1. monoclinic HfO2(-111) hydroxylated to 2.3 bridged and 2.3 terminal OH groups/nm², surface Hf atom (bonded to 6 O, and to C of the adsorbate; 1.6 Å below the adsorbate-free surface's top heavy atom) beside intact adsorbed AlEt3, surface coverage 0.76 nm⁻²: PBEsol ΔSCF on r²SCAN+rVV10 geometries (remark: its lab check passed, but had no case like this; a bond of the surface opens; less sure for a transition metal in a compound) core-level Hf 4f7/2 binding-energy shift (relative to the substrate's own line) 0.00 eV
2. dried amorphous SiO2, with strained, exposed Si and 1.4 free OH per nm², Hf atom (bonded to O and 11 C, and to O of the surface) of intact adsorbed Hf(MeCp)2Me(OMe), coverage 0.69 per nm²: r²SCAN ΔSCF on r²SCAN+rVV10 geometries (remark: not checked against measurements; one small patch, and a learned potential made the glass; the surface is metastable, as it has a lower form; less sure for a transition metal in a compound) core-level Hf 4f7/2 binding-energy shift (relative to Hf bonded to O and 11 C in gaseous Hf(MeCp)2Me(OMe)) 0.48 eV, initial-state part of the Hf 4f7/2 shift (relative to Hf bonded to O and 11 C in gaseous Hf(MeCp)2Me(OMe)) 1.27 eV, final-state (screening) part of the Hf 4f7/2 shift (relative to Hf bonded to O and 11 C in gaseous Hf(MeCp)2Me(OMe)) -0.79 eV